Calculated properties

HSE06 run on LiMgPtSb (F-43m), neutral Pt on the Sb site (Pt(Sb)), relative to the pure elements, supercell of 32 atoms (remark: doubtful: it includes the strain energy of another functional's geometry) finished: ΔEf = -0.25 eV
PBEsol run on Zr3C2 (R-3m), neutral H interstitial, 35-atom cell, C-rich finished: ΔEf = -0.94 eV
MACE-MPA-0 (machine-learned potential) run on ZnTa2O6 (zinc tantalate) (P42/mnm) finished: bulk modulus B0 = 182 GPa
PBEsol run on Tl2SeI4 (I4/mmm), neutral missing I atom (V(I)), calculated in a cell of 28 atoms finished: net spin magnetisation per cell = 1 Bohr magnetons, highest spin moment of any atom = 0.449 Bohr magnetons